First-principles data

formula & space group & system & functional & remark & result \\
\hline
Sc5FeAg4 & P4/mmm & - & GGA-PBEsol & - & mean atomic volume 18 Å^3/atom \\
Ta₂MnCuPt₁₂ & #139 & (001) biaxial strain, ε = +1% & PBEsol+DMFT & - & long-time d-shell moment in the paramagnet (maximum over sites) 4.080 μB; largest unscreened (instantaneous) d-shell local moment 4.162 μB \\
SrGeBr6 & R-3m & - & HSE & doubtful: it relaxed to a cell whose proportions differ from the given one's by over 8% & formation energy -1.2 eV/atom \\
In₄SiS₄ & #9 & - & r²SCAN & doubtful & average electron effective mass 0.24 m_0 \\
TaPd & #166 & - & SCAN & - & mean atomic volume 16 Å^3/atom \\
FePt₂Ni & #123 & under +4.5% shear between [110] and [001] & HSE & - & theoretical energy band gap 0.0 eV \\
Pd₃FePt₄ & #123 & - & optB88-vdW & doubtful: it includes the strain energy of another functional's geometry & formation energy -0.1 eV/atom \\
Ti₂MnPd₂CoAl₂ & #115 & - & HISS & doubtful & magnetization M 0.2 μB per atom \\
Sn₃S₂Se₂Te₂ & #156 & ordered, space group P3m1, 0% unlike pairs & HSE06+D3(BJ) & doubtful: it includes the strain energy of another functional's geometry & formation energy -0.3 eV/atom \\
Pb₇S₃SeTe₃ & #160 & (101̄0) in-plane biaxial strain of -4.5%, no out-of-plane cell relaxation & r²SCAN & - & avg. NN distance r_NN 2.979 Å; distance from sulfur to the closest atom in its first coordination shell 2.884 Å; distance from sulfur to the furthest atom in its first coordination sphere 2.999 Å \\
Zr₄TiRuN₆ & #38 & - & GGA-PBEsol & - & density of states within about 0.4 eV of the Fermi energy 0.400 states/eV per atom \\
Cs₂PbO₂ & #2 & - & r²SCAN & - & theoretical minimum direct band gap 2.130 eV \\